First-principles data

| formula | space group | method | bulk modulus [GPa] |
|---|---|---|---|
| GaNi2Y | No. 166 | PBEsol | 102 |
| Zn5S2SeTe2 | No. 160 | PBEsol | 61 |
| Ga2Co3Mn | No. 65 | SevenNet-0 (machine-learned potential) | 186 |
| NiRu2Sc3 | No. 123 | PBEsol | 142 |
| Mn5FeCo4 | P4/mmm | PBEsol | 228 |
| ordered In0.5Ga0.5S | No. 15 | PET-OMat-S (machine-learned potential) | 15 |
| Al2NiPtTi2 | No. 187 | EAM (force field) | 100 |
| ZnCaBa | No. 129 | PET-OMAD-S (machine-learned potential) | 18 |